{"formula": "cubic metallic rhodium", "sg": "Fm3̄m, cubic", "case": "kink in the {100}-microfaceted close-packed step (A step) on the (111) surface, high-index (15 13 23) surface, non-reconstructed, kink separation 12.0 Å, terraces 8.7 Å across, average of the 7-coordinate Rh sites (bond cutoff 3.20 Å)", "xc": "PBEsol", "outward displacement from the bulk site (normal to the vicinal surface) [Å]": -0.13, "mean change in its bond lengths from the bulk [%]": -2.0, "centre of its occupied d states (relative to the Fermi level) [eV]": -2.33}
{"formula": "cubic platinum", "sg": "Fm3̄m, cubic", "case": "ledge along [010] on the (100)-oriented surface, Pt atom coordinated by 6 atoms within 3.32 Å, non-reconstructed (401) vicinal with single-height steps separating terraces of width 7.8 Å", "xc": "PBEsol", "outward displacement from the bulk site (normal to the vicinal surface) [Å]": -0.20, "mean change in its bond lengths from the bulk [%]": -3.6, "centre of its occupied d states (relative to the Fermi level) [eV]": -2.49}
{"formula": "CuPd", "sg": "Pm-3m", "case": "(111) surface, 15.5 Å slab, relaxed in the 1×1 cell, cut between atomic planes 0.86 Å apart, with Cu outermost on one side and Pd on the other, on the side cut with Cu outermost, for the outermost Cu atom", "xc": "r2SCAN", "outward displacement from the bulk site [Å]": -0.17, "lateral displacement from the bulk site [Å]": 0.00, "Bader charge [e]": 0.20, "shortest Cu-Pd distance [Å]": 2.46}
{"formula": "hexagonal ruthenium metal", "sg": "P6₃/mmc, hexagonal", "case": "close-packed ledges of alternating A and B character on the (0001) surface plane, one-layer steps of two kinds in turn on the unreconstructed vicinal (011̄9), 10.5 Å terraces, for the Ru atom having 11 neighbours within 3.15 Å", "xc": "PBEsol", "outward displacement from the bulk site (normal to the vicinal surface) [Å]": 0.04, "mean change in its bond lengths from the bulk [%]": -0.1, "centre of its occupied d states (relative to the Fermi level) [eV]": -3.09}
{"formula": "cubic titanium mononitride", "sg": "Fm3̄m, cubic", "case": "[112̄]-oriented open step on the titanium-terminated (111) face, unreconstructed single-layer step, (375) vicinal, 7.4 Å terraces, lowest-energy PBEsol edge termination at midway chemical potentials, least-coordinated atom Ti with 3 neighbours, 1 excess N per period relative to bulk and terraces, N atom with 4 neighbours within 2.53 Å", "xc": "PBEsol", "outward displacement from the bulk site (normal to the vicinal surface) [Å]": -0.03, "mean change in its bond lengths from the bulk [%]": -3.9}
{"formula": "BaTiO3", "sg": "P4mm", "case": "(001) surface, tetragonal perovskite structure, 16.5 Å slab, relaxed in the 1×1 cell, cut between atomic planes 1.97 Å apart, with O outermost on one side and Ba on the other, on the side cut with O outermost, for the Ba atom 2.01 Å below the outermost atom", "xc": "r2SCAN", "remark": "in r2SCAN the structure is unstable, or nearly so, even before it's strained; may depend on the slab's thickness", "outward displacement from the bulk site [Å]": 0.06, "lateral displacement from the bulk site [Å]": 0.02, "Bader charge [e]": 1.56, "shortest Ba-O distance [Å]": 2.76}
{"formula": "W", "sg": "Im-3m", "case": "kink in the step along [-111] on the (211) surface, unreconstructed, from the vicinal (15 7 10) surface with kinks 8.2 Å apart and terraces 11.7 Å wide, for the W atom with 13 neighbours within 3.28 Å", "xc": "PBEsol", "outward displacement from the bulk site (normal to the vicinal surface) [Å]": 0.08, "mean change in its bond lengths from the bulk [%]": -0.5, "centre of its occupied d states (relative to the Fermi level) [eV]": -2.76}
{"formula": "cubic cobalt metal", "sg": "Fm3̄m, cubic", "case": "ledge along [011] on the (100)-oriented surface, Co atom coordinated by 10 atoms within 2.94 Å, non-reconstructed (3 1̄ 1) vicinal with single-height steps separating terraces of width 3.7 Å", "xc": "PBEsol", "outward displacement from the bulk site (normal to the vicinal surface) [Å]": 0.05, "mean change in its bond lengths from the bulk [%]": -0.3, "centre of its occupied d states (relative to the Fermi level) [eV]": -2.17, "atomic magnetic moment [μB]": 1.69}